According to rev-vdW-DF2//r²SCAN+rVV10, the removal of one surface atom as GeCl2(g) on Ge(100)-(2×1), with one OH and one H on each dimer, and every OH on the same side of the row, after replacing 1.6 OH per nm² by Cl (1.28 nm² cell) (remark: not checked against measurements; an upper bound) has an E_removal (easiest site found, any ligands from the surface) of 2.97 eV. At the HSE06//r²SCAN+rVV10 level, the removal of one surface atom as H2O(g) on α-quartz SiO2(10-10) with 7.6 vicinal silanols per nm², after adsorbing 1.5 HF per nm² (1.31 nm² surface cell) (remark: not checked against measurements; an upper bound) shows an E_removal (easiest site found, any ligands from the surface) of 0.40 eV. At the RPBE//r²SCAN+rVV10 level, the removal of one surface atom as Ta(g) on initially bare cubic TaN(100), after replacing 2.6 N per nm² by 2 O each (0.77 nm² cell) (remark: not checked against measurements; a rebuilt layer, which a real surface needn't reach; an upper bound; r2SCAN+rVV10's magnetism here may be an artefact; the starting surface has a lower form) shows an E_removal (easiest site found, any ligands from the surface) of 8.27 eV. At the r²SCAN+rVV10 level, the removal of one surface atom as H2O(g) on rearranged form of fluorinated α-Al2O3(1-102), with terminal F and bridging F, after adsorbing 1.6 HF per nm² (1.22 nm² surface cell) (remark: not checked against measurements; a rebuilt layer, which a real surface needn't reach; an upper bound) shows an E_removal (easiest site found, any ligands from the surface) of 3.63 eV. At the HSE06//r²SCAN+rVV10 level, the removal of one surface atom as SiBr2(g) on HBr-covered Si(100), 5.1 molecules/nm² adsorbed on the clean p(2×2) buckled-dimer reconstruction (1.18 nm² surface cell) (remark: not checked against measurements; a rebuilt layer, which a real surface needn't reach; an upper bound) shows an E_removal (easiest site found, any ligands from the surface) of 1.50 eV. At the RPBE//r²SCAN+rVV10 level, the removal of one surface atom as SiF4(g) on β-Si3N4(0001) with 6.0 × 10¹⁴ F/cm² and 6.0 × 10¹⁴ NH/cm², after taking up 5.3 × 10¹⁴ HF/cm² (1.50 nm² surface cell) (remark: not checked against measurements; a rebuilt layer, which a real surface needn't reach; an upper bound) shows an E_removal (easiest site found, any ligands from the surface) of 0.73 eV. At the HSE06//r²SCAN+rVV10 level, the removal of one surface atom as H2O(g) on surface formed by adsorbing HCl on bare rutile GeO2(110) at an areal density of 2.8 nm⁻² (1.07 nm² surface cell) (remark: not checked against measurements; an upper bound; sensitive to the slab's thickness) shows an E_removal (easiest site found, any ligands from the surface) of 3.03 eV. At the rev-vdW-DF2//r²SCAN+rVV10 level, the removal of one surface atom as H2O(g) on TiO2-ended tetragonal SrTiO3(001) after HBr adsorption at 2.5 per nm² on the bare surface (1.21 nm² surface cell) (remark: not checked against measurements; a rebuilt layer, which a real surface needn't reach; an upper bound) shows an E_removal (easiest site found, any ligands from the surface) of 1.52 eV. According to r²SCAN+rVV10, the removal of one surface atom as Rh(g) on Rh(111) slab, initially bare, with Br surface coverage of 4.0 atoms per square nanometre (0.75 nm² surface cell) (remark: not checked against measurements; an upper bound; r2SCAN+rVV10's magnetism here may be an artefact) has an E_removal (easiest site found, any ligands from the surface) of 6.99 eV. According to r²SCAN+rVV10, the removal of one surface atom as NH3(g) on slab of GaN(0001) passivated with OH on ¾ of its uppermost Ga atoms and H2O on the remaining ¼, at an added HCl coverage of 1.9 per nm² (1.05 nm² surface cell) (remark: not checked against measurements; a rebuilt layer, which a real surface needn't reach; an upper bound; the polar slab has an unscreened field; the starting surface has a lower form) has an E_removal (easiest site found, any ligands from the surface) of 1.07 eV. According to rev-vdW-DF2//r²SCAN+rVV10, the removal of one surface atom as AgO(g) on Ag(111) slab, initially bare, with O surface coverage of 27.8 atoms per square nanometre (0.86 nm² surface cell) (remark: not checked against measurements; a rebuilt layer, which a real surface needn't reach; an upper bound; the slab may be too thin) has an E_removal (easiest site found, any ligands from the surface) of 4.33 eV. At the rev-vdW-DF2//r²SCAN+rVV10 level, the removal of one surface atom as AlF3(g) on AlN(0001), with three F for every four top Al atoms, after replacing 4.0 N per nm² by 3 F each (1.00 nm² surface cell) (remark: not checked against measurements; a rebuilt layer, which a real surface needn't reach; an upper bound; the polar slab has an unscreened field) shows an E_removal (easiest site found, any ligands from the surface) of 2.65 eV. According to RPBE//r²SCAN+rVV10, the removal of one surface atom as CBr4(g) on diamond(100)-(2×1), with one H on each dimer atom, after replacing 11.9 H per nm² by Br (1.01 nm² surface cell) (remark: not checked against measurements; a rebuilt layer, which a real surface needn't reach; an upper bound) has an E_removal (easiest site found, any ligands from the surface) of 2.25 eV. According to RPBE//r²SCAN+rVV10, the removal of one surface atom as InCl(g) on In0.5Ga0.5As (110) surface, bare before adsorption, with 8.2 × 10¹⁴ Cl atoms/cm² adsorbed (1.46 nm² surface cell) (remark: not checked against measurements; a rebuilt layer, which a real surface needn't reach; an upper bound; the alloy is an ordered stand-in) has an E_removal (easiest site found, any ligands from the surface) of 0.24 eV. At the rev-vdW-DF2//r²SCAN+rVV10 level, the removal of one surface atom as SiH3(g) on hexagonal 4H-SiC(11-20), initially bare, with H adsorbed at 29.8 per nm² (1.07 nm² surface cell) (remark: not checked against measurements; a rebuilt layer, which a real surface needn't reach; an upper bound) shows an E_removal (easiest site found, any ligands from the surface) of 3.87 eV. According to HSE06//r²SCAN+rVV10, the removal of one surface atom as AsCl3(g) on GaAs (110) surface, bare before adsorption, with 13.3 × 10¹⁴ Cl atoms/cm² adsorbed (1.35 nm² surface cell) (remark: not checked against measurements; a rebuilt layer, which a real surface needn't reach; an upper bound) has an E_removal (easiest site found, any ligands from the surface) of 2.00 eV. According to r²SCAN+rVV10, the removal of one surface atom as H2O(g) on hydroxylated β-Ga2O3(010) surface (initially 5.8 terminal OH nm⁻² and 5.8 bridging OH nm⁻²) at an adsorbed HF coverage of 2.9 nm⁻² (1.37 nm² surface cell) (remark: not checked against measurements; an upper bound; the starting surface has a lower form) has an E_removal (easiest site found, any ligands from the surface) of 1.07 eV. According to rev-vdW-DF2//r²SCAN+rVV10, the removal of one surface atom as AuF2(g) on Au(100) slab, initially bare, with F surface coverage of 8.9 atoms per square nanometre (1.34 nm² surface cell) (remark: not checked against measurements; a rebuilt layer, which a real surface needn't reach; an upper bound) has an E_removal (easiest site found, any ligands from the surface) of 2.36 eV. At the rev-vdW-DF2//r²SCAN+rVV10 level, the removal of one surface atom as WO2Cl2(g) on W(110) with 7.1 × 10¹⁴ Cl atoms/cm² adsorbed onto its 0.5 ML (2×1) phase of threefold-hollow O (1.13 nm² surface cell) (remark: not checked against measurements; a rebuilt layer, which a real surface needn't reach; an upper bound) shows an E_removal (easiest site found, any ligands from the surface) of 3.53 eV. According to rev-vdW-DF2//r²SCAN+rVV10, the removal of one surface atom as SiCl(g) on initially bare Si0.5Ge0.5(100)-p(2×2) with buckled dimers after adsorption of 1.6 Cl per nm² (1.23 nm² surface cell) (remark: not checked against measurements; an upper bound; one random arrangement of the alloy) has an E_removal (easiest site found, any ligands from the surface) of 4.49 eV. At the RPBE//r²SCAN+rVV10 level, the removal of one surface atom as Ru(g) on RuAl (110) surface, bare before adsorption, with 16.0 × 10¹⁴ Cl atoms/cm² adsorbed (1.00 nm² surface cell) (remark: not checked against measurements; a rebuilt layer, which a real surface needn't reach; an upper bound; r2SCAN+rVV10's magnetism here may be an artefact) shows an E_removal (easiest site found, any ligands from the surface) of 6.53 eV. According to rev-vdW-DF2//r²SCAN+rVV10, the removal of one surface atom as H2O(g) on initially clean monoclinic HfO2(-111) with 10.7 HBr per nm² adsorbed (1.31 nm² surface cell) (remark: not checked against measurements; a rebuilt layer, which a real surface needn't reach; an upper bound) has an E_removal (easiest site found, any ligands from the surface) of 1.03 eV. According to rev-vdW-DF2//r²SCAN+rVV10, the removal of one surface atom as Ir(g) on Ir(100) slab, initially bare, with S surface coverage of 3.4 atoms per square nanometre (1.18 nm² surface cell) (remark: not checked against measurements; an upper bound) has an E_removal (easiest site found, any ligands from the surface) of 8.37 eV. At the r²SCAN+rVV10 level, the removal of one surface atom as Cu(g) on Cu(100) slab, initially bare, with F surface coverage of 23.7 atoms per square nanometre (1.01 nm² surface cell) (remark: not checked against measurements; a rebuilt layer, which a real surface needn't reach; an upper bound) shows an E_removal (easiest site found, any ligands from the surface) of 4.39 eV.